Computed values

Crystal  Space group  Theory  Remark  net spin moment [μB/atom]
CuPtO2 (copper platinum oxide)  Pmna  r2SCAN+rVV10  -  0.00
LiZn2Ga5P8H4  I-4m2  r2SCANh  -  0.00
MgZnAl2Sb2Te2  Pmn2_1  r2SCAN  -  0.00
MoPO4  Cmcm  r2SCAN+U  -  0.00
Sc3SnB (scandium tin boride)  Pm-3m  r2SCAN  -  0.00
IrPtSi  P4/nmm  r2SCAN  -  0.00
RbBiO2 (rubidium bismuth oxide)  C2/c  r2SCAN  -  0.00
LaSb9As  P4/nmm  PBEsol  -  0.00
Li2BeSiS4  P-42c  r2SCAN  -  0.00
orthorhombic silicon diselenide  -  r2SCAN+rVV10  -  0.00
Sr5Cu6O14 (strontium copper oxide)  P-1  r2SCAN+U  -  0.00
FrPbF3 (francium lead fluoride)  R3m  r2SCAN+rVV10  -  0.00
Tb3O4F  R-3m  r2SCAN  4f moments left out  0.00
Rb3AsTe3  C2/c  r2SCAN+rVV10  -  0.00
BaAl9Bi2Sb7Te  R3m  r2SCANh  -  0.00
Ca4GeTe5  R-3m  r2SCAN+rVV10  -  0.00